First-principles data

Crystal; System; Method; Remark; Mean bond length ⟨r⟩ of the stretching bonds [Å]; Cartesian spring constant between the bonded atoms along the internuclear axis [eV/Å²]
TiN(111) with a full next-N-site layer of O, one in three of them bearing H; band of the antisymmetric C-H stretch of CH3 bonded to Si (6 modes per cell) at the reacting site after the step O-H* + SiMe3(NMe2) → O-SiMe3* + HNMe2, computational cell 0.9 nm² in area; r2SCAN+rVV10; "an idealized termination; the product may have lower forms"; 1.093; 30.3